Simulation summary

1. AgAuIn2S4 (space group P2221): PET-OMat-S+D3(BJ) (machine-learned potential) lowest zone-center optical phonon frequency (negative if imaginary) -29.41 cm-1
2. Pd2BiSbAs2 (space group P21): r2SCAN density 9.020 g cm⁻³, mean nearest-neighbor separation 2.594 angstrom, unit-cell edge length a 6.341 angstrom, unit-cell parameter b 6.352 angstrom, length of lattice vector c 6.341 angstrom, ∠(a, c) of the conventional cell 91.91 °